First-principles data

DFT-HSE06 run on CdZn₅Se₄Te₂ (space group P31m, no. 157), +1.6% biaxial strain in the (0001) plane finished: calculated smallest direct gap = 1.852 eV, energy relative to the unstrained cell = 4.076 meV/atom, mean in-plane stress, positive in tension = 1.696 GPa
BEEF-vdW run on MnAu₅ (space group Cmmm, no. 65) finished: net moment = 0.7 μB per atom
MACE-MPA-0+D3(BJ) (machine-learned potential) run on Hf3SnS7Se (space group P3m1) finished: shear modulus (Hill average) = 23.18 GPa, Young's modulus (Hill average) = 56.37 GPa, elastic constant C11 = 139.9 GPa, elastic constant C12 = 31.51 GPa, elastic constant C13 = 4.21 GPa, elastic constant C33 = 28.65 GPa
DFT (LDA) run on Nb₂Se (space group P4/nmm, no. 129) finished: density of states within about 0.2 eV of the Fermi level = 0.672 states/eV per atom
DFT-PBEsol run on BaMg₂Au₃ (space group P4/mmm, no. 123) (remark: doubtful) finished: density of states within about 0.2 eV of the Fermi level = 0.415 states/eV per atom
HSE12s run on W₂MoCo₂Ni₇ (space group C2/m, no. 12), -4.5% biaxial strain in the (010) plane finished: calculated band gap = 0.0 eV
MN12-SX run on α-CF₄, at 8 GPa finished: calculated band gap = 13.2 eV
WC run on Mg₃LiCu₂ (space group P4/mmm, no. 123), on the lattice of Mg3LiAg2 finished: density of states within about 0.2 eV of the Fermi level = 0.359 states/eV per atom
DFT-PBEsol run on CrPd3 (space group I4/mmm), -0.8% biaxial strain in the (001) plane finished: density of states within about 0.2 eV of the Fermi level = 1.298 states/eV per atom, spin polarisation near the Fermi level = 55.06 %, largest spin moment on one atom = 2.629 μB, magnetocrystalline anisotropy (positive for an easy axis) = -0.015 meV/atom, magnetocrystalline anisotropy per volume (positive for an easy axis) = -0.166 MJ/m³, orbital moment of the most magnetic element = 0.030 μB
MACE-MPA-0 (machine-learned potential) run on SrB2PbS6 (space group R-3) finished: shear modulus (Hill average) = 9.67 GPa, Young's modulus (Hill average) = 26.47 GPa, elastic constant C11 = 52.00 GPa, elastic constant C12 = 27.45 GPa, elastic constant C13 = 28.11 GPa, elastic constant C33 = 36.67 GPa
DFT (LDA) run on C₄H₈N₂O₂Se (space group P1̄, no. 2), -1.5% uniaxial strain along [010] finished: hole mass (harmonic mean over directions) = 3.575 m_e
DFT-HSE06 run on Y₃MnFeSb₃O₁₄ (space group R3̄m, no. 166) finished: largest spin moment on one atom = 4.575 μB
mBEEF run on SrHOBr (space group P6₃mc, no. 186) finished: mean electron mass = 0.40 electron masses
DFT-r2SCAN run on TaNbAu₆Zn₄ (space group P4/mmm, no. 123), at 10 GPa finished: volume = 15 Å³ per atom
DFT-r2SCAN run on Cu₃BiTe₄ (space group C2/m, no. 12) finished: mean distance from the Cu site to its first shell of neighbours = 2.729 Å
RPA@r2SCAN run on Hg4S2SeTe (space group I-42m) finished: energy of formation = -0.2 eV per atom
DFT-PBEsol run on Rb₃RuH₆ (space group Fm3̄m, no. 225), at 3 GPa finished: largest spin moment on one atom = 0.906 μB
RS-DDH run on CdSiP2 (space group I-42d) finished: calculated smallest direct gap = 1.937 eV [observed: smallest direct gap = 2.65 eV (298 K)]
PBEsol+DMFT run on Rb₃VSeTe₃ (space group R3m, no. 160) finished: largest lasting moment of a d shell in the paramagnet = 0.009 μB, largest instantaneous moment of a d shell = 1.777 μB
r2SCAN-L run on IrAgNi₂Al₄ (space group I4mm, no. 107) finished: volume = 13 Å³ per atom
vdW-DF-cx run on CuCdAlTe₃ (space group Cm, no. 8) finished: mean electron mass = 0.09 electron masses
LAK run on Mg₂SnSe₄ (space group Fd3̄m, no. 227) finished: hole mass (harmonic mean over directions) = 0.652 m_e
DFT-r2SCAN run on Ni2AgCu3 (space group P4/mmm) finished: density = 9.554 g/cm³, mean distance to the nearest neighbour = 2.481 Å, lattice constant a = 2.691 Å, lattice constant c = 9.985 Å, mean distance from the Ni site to its 12 nearest neighbours = 2.523 Å
DFT-PBEsol run on TlNiAlF₆ (space group P312, no. 149) finished: shear modulus (Hill average) = 17.33 GPa, Young's modulus (Hill average) = 46.24 GPa, elastic constant C11 = 89.71 GPa, elastic constant C12 = 44.75 GPa, elastic constant C13 = 28.37 GPa, elastic constant C33 = 55.35 GPa